First-principles data

PBEsol predicts that a neutral aluminum vacancy in HAlSO5 (C2/c) (supercell of 32 atoms) has a M_tot per cell of 3 Bohr magnetons and a maximum local spin moment of 0.303 Bohr magnetons.